Simulation summary

Compound; Symmetry; System; Theory; Result; observed
MgScPt; P31m; -; r²SCAN; "unit-cell parameter a 7.072 Å; unit-cell edge length c 3.924 Å"; -
ordered BaZr0.5Ti0.5O3; Fm-3m, no. 225; -; r²SCAN; unit-cell parameter a 8.190 Å; -
KMg4Sb3; P4/mmm; -; r²SCAN; "unit-cell parameter a 4.707 Å; unit-cell edge length c 11.10 Å"; -
Sr3CaIrO6; R-3c; S substituting for O, 1 in 24; r²SCAN; "unit-cell parameter a 9.830 Å; unit-cell edge length c 11.56 Å; average distance from the impurity site to its closest neighbour 2.315 Å; ΔV/V (per-atom volumes) 2.853 %"; -
Ru2YbP2; I4/mmm, no. 139; -; r²SCAN; "unit-cell parameter a 4.029 Å; unit-cell edge length c 9.592 Å"; -
Ir4CaSi2; P4_2/mnm, no. 136; -; r²SCAN; "unit-cell parameter a 7.581 Å; unit-cell edge length c 3.824 Å"; -
InN; F-43m, no. 216; -; r²SCAN; unit-cell parameter a 5.000 Å; a = 4.98 Å (cubic, 300 K)
IrSc3O6; R-3, no. 148; yttrium at the scandium position, 1 in 12; r²SCAN; "unit-cell parameter a 8.913 Å; unit-cell edge length c 10.40 Å; average of the 6 shortest interatomic distances from the doping site 2.244 Å; ΔV/V (per-atom volumes) 1.398 %"; -
Ni3ZnN; Pm-3m; O substituting for N, 1 in 8; r²SCAN; "unit-cell parameter a 3.736 Å; average of the 6 shortest interatomic distances from the doping site 1.906 Å; ΔV/V (per-atom volumes) 0.473 %"; -
CsTaSBr4; C2; -; GGA-PBEsol; "unit-cell parameter a 12.40 Å; b 5.099 Å; unit-cell edge length c 7.553 Å; theoretical density 4.919 g/cm³; nearest-neighbor distance averaged over all atoms 2.584 Å; interaxial angle β in the conventional cell 109.8 degrees"; -
RhSbO4; P21/c; Ti substituting for Sb, 25% Ti; r²SCAN; "unit-cell parameter a 5.538 Å; b 4.623 Å; unit-cell edge length c 5.564 Å; average of the 6 shortest interatomic distances from the doping site 1.969 Å; ΔV/V (per-atom volumes) -1.782 %"; -
BaAs; P-1, no. 2; -; r²SCAN; "unit-cell parameter a 4.597 Å; b 5.099 Å; unit-cell edge length c 6.247 Å; theoretical density 5.241 g/cm³; nearest-neighbor distance averaged over all atoms 2.891 Å; average As nearest-neighbor distance 2.504 Å"; -
Y4N2S2Se; C2/m, no. 12; -; r²SCAN; "unit-cell parameter a 12.99 Å; b 3.854 Å; unit-cell edge length c 10.02 Å"; -
MoTiN2; P-3m1, no. 164; carbon at the nitrogen position, 1 in 18; r²SCAN; "unit-cell parameter a 2.870 Å; unit-cell edge length c 5.539 Å; average of the 6 shortest interatomic distances from the doping site 2.155 Å; ΔV/V (per-atom volumes) 0.462 %"; -
NbTi4Hf2N7; I4mm, no. 107; -; r²SCAN; "unit-cell parameter a 3.086 Å; unit-cell edge length c 30.62 Å"; -
SnCoNa2O4; P2/m, no. 10; antimony at the tin position, 1 in 4; r²SCAN; "unit-cell parameter a 5.481 Å; b 3.114 Å; unit-cell edge length c 5.660 Å; average of the 6 shortest interatomic distances from the doping site 2.024 Å; ΔV/V (per-atom volumes) 0.369 %"; -
WTa2Hf2C5; R-3m, no. 166; chromium at the tungsten position, 1 in 4; r²SCAN; "unit-cell parameter a 3.196 Å; unit-cell edge length c 38.72 Å; average of the 6 shortest interatomic distances from the doping site 2.177 Å; ΔV/V (per-atom volumes) -0.287 %"; -
G-phase Al16Ni7Ti6; -; silicon at the aluminum position (12-fold site), 1 in 16; r²SCAN; "unit-cell parameter a 11.70 Å; average of the 12 shortest interatomic distances from the doping site 2.643 Å; ΔV/V (per-atom volumes) -0.944 %"; -
ordered ZnS0.25Se0.75; Amm2, no. 38; cadmium at the zinc position (next to 4 Se), 1 in 16; r²SCAN; "unit-cell parameter a 3.977 Å; b 7.960 Å; unit-cell edge length c 11.25 Å; average of the 4 shortest interatomic distances from the doping site 2.590 Å; ΔV/V (per-atom volumes) 1.574 %"; -
TaRhAl2; P4/mmm; W substituting for Ta, 1 in 8; r²SCAN; "unit-cell parameter a 2.919 Å; unit-cell edge length c 6.925 Å; average of the 12 shortest interatomic distances from the doping site 2.857 Å; ΔV/V (per-atom volumes) -0.566 %"; -
ordered SnS0.5Se0.5Te; C2/m, no. 12; -; r²SCAN; "unit-cell parameter a 13.74 Å; b 7.692 Å; unit-cell edge length c 8.351 Å"; -
rutile-type IrO2; -; cobalt at the iridium position, 6.25% Co; r²SCAN; "unit-cell parameter a 4.476 Å; unit-cell edge length c 3.142 Å; average of the 6 shortest interatomic distances from the doping site 1.924 Å; ΔV/V (per-atom volumes) -1.113 %"; -
Ga3In3N5As; Cm, no. 8; -; r²SCAN; "unit-cell parameter a 13.12 Å; b 3.447 Å; unit-cell edge length c 8.412 Å; theoretical density 6.369 g/cm³; nearest-neighbor distance averaged over all atoms 2.067 Å; interaxial angle β in the conventional cell 106.8 degrees"; -
tiemannite (HgSe); -; -; r²SCAN; unit-cell parameter a 6.185 Å; a = 6.07 Å (zinc blende, 300 K)
In2RhIr; Fm-3m, no. 225; gold at the iridium position, 1 in 8; r²SCAN; "unit-cell parameter a 6.451 Å; average of the 8 shortest interatomic distances from the doping site 2.842 Å; ΔV/V (per-atom volumes) 0.993 %"; -
MgRbSbBr6; P312, no. 149; -; HSE06; "unit-cell parameter a 7.134 Å; unit-cell edge length c 7.721 Å"; -
Ga6Ti10N; P-31m, no. 162; tungsten at the titanium position (site 2 of 3), 1 in 20; r²SCAN; "unit-cell parameter a 7.560 Å; unit-cell edge length c 5.237 Å; average of the 8 shortest interatomic distances from the doping site 2.623 Å; ΔV/V (per-atom volumes) -0.494 %"; -
Ga3AuSc4; P4/mmm, no. 123; platinum at the gold position, 1 in 4; r²SCAN; "unit-cell parameter a 3.365 Å; unit-cell edge length c 13.26 Å; average of the 8 shortest interatomic distances from the doping site 2.864 Å; ΔV/V (per-atom volumes) -0.606 %"; -
Pd7Pt3; C2/m, no. 12; -; r²SCAN; "unit-cell parameter a 14.10 Å; b 3.921 Å; unit-cell edge length c 5.530 Å; theoretical density 14.74 g/cm³; nearest-neighbor distance averaged over all atoms 2.757 Å; interaxial angle β in the conventional cell 101.4 degrees"; -
Fe3Al; Fm-3m; Ga substituting for Fe (next to 8 Fe), 8.33% Ga; r²SCAN; "unit-cell parameter a 5.810 Å; average of the 8 shortest interatomic distances from the doping site 2.512 Å; ΔV/V (per-atom volumes) 1.132 %"; -
AlZnMg6; P-6m2, no. 187; tin at the aluminum position, 1 in 6; r²SCAN; "unit-cell parameter a 6.165 Å; unit-cell edge length c 4.931 Å; average of the 12 shortest interatomic distances from the doping site 3.100 Å; ΔV/V (per-atom volumes) 0.795 %"; -
Pd5Y2Si2; P4/mmm, no. 123; arsenic at the silicon position, 1 in 8; r²SCAN; "unit-cell parameter a 4.147 Å; unit-cell edge length c 8.972 Å; average of the 5 shortest interatomic distances from the doping site 2.491 Å; ΔV/V (per-atom volumes) 0.527 %"; -